At the r2SCAN+rVV10 level, AtH3LiN (P21) shows an electric field gradient Vzz at Li of -0.24 ×10²¹ V/m², an EFG asymmetry parameter η at the Li site of 0.00, a Li NQCC (absolute value) of 0.233 MHz, a highest ν_NQR(Li) of 0.117 MHz, an electric field gradient Vzz at N of -7.22 ×10²¹ V/m² and an EFG asymmetry parameter η at the N site of 0.02.

According to hybrid DFT (HSE06), AsBiO5Pb (C2/m) has a calculated min. direct gap of 3.79 eV, a calculated Eg (with SOC) of 3.53 eV and a calculated smallest same-k valence-to-conduction gap with SOC of 3.56 eV.

According to DFT (r2SCAN), Pd3Cu2Au7 (Fmmm) has an optical absorption per unit volume of a small spherical particle in water between 400 and 700 nm of 22 μm²/μm³ and an optical absorption per unit volume of a small spherical particle in water between 700 and 1350 nm of 5.5 μm²/μm³.

According to DFT (r2SCAN), C3N6Y2 (R-3c) has a bandgap pressure coefficient αP of 12.9 meV/GPa, a calculated band-gap deformation potential dE_g/d ln V of -0.87 eV, a calculated direct-gap volume deformation potential aV of -1.73 eV and an inverse volume compressibility of 67.1 GPa.

At the r2SCAN+U level, LiFePtO4 (lithium iron platinum oxide) (Imma) shows a Bader partial charge averaged over Li sites of 0.91 e, a Bader partial charge averaged over Fe sites of 1.91 e, a Bader partial charge averaged over Pt sites of 1.57 e and a Bader partial charge averaged over O sites of -1.10 e.

According to DFT (r2SCAN), the Sr-Zn-Ga compound SrZn3Ga (I4mm) has a volume of 20.1 Å^3/atom.

At the hybrid DFT (HSE06) level, BBe2ClO3 (R-3c) shows a calculated band gap of 7.40 eV.

At the DFT (r2SCAN) level, MgGa2TiO6 (magnesium gallium titanium oxide) (R3) shows a Bader partial charge averaged over Mg sites of 1.76 e, a Bader partial charge averaged over Ga sites of 2.00 e, a Bader partial charge averaged over Ti sites of 2.35 e and a Bader partial charge averaged over O sites of -1.35 e.

At the DFT (r2SCAN) level, the Pt-Cu-Au compound Pt2Cu9Au (P4/mmm) shows an average interband dielectric loss factor ε″ over the 800–2500 nm band of 37.

At the DFT (r2SCAN) level, cubic CuLaO3 shows a m*_DOS (electrons) of 2.1 m_0, a CB effective density of states at 300 K of 7.6e+19 cm⁻³, a spacing of the two lowest conduction bands in the spin channel of the CBM of 1.90 eV, an effective hole mass of 0.45 m_0, a mh* (DOS) of 5.4 m_0 and a Nv at 300 K of 3.1e+20 cm⁻³.

According to hybrid DFT (HSE06), InScSeTe (R3m) has a calculated band gap of 0.28 eV.

According to r2SCAN+rVV10, NaPbInCl6 (P-31c) has an occupation n_6s per Pb atom of 2.0, a Pb 6s-band center vs. VBM (occupied states) of -5.81 eV, an occupation n_6p per Pb atom of 1.2, an occupation n_5s per In atom of 0.8, an In 5s-band center vs. VBM (occupied states) of -6.34 eV and an occupation n_5p per In atom of 1.4.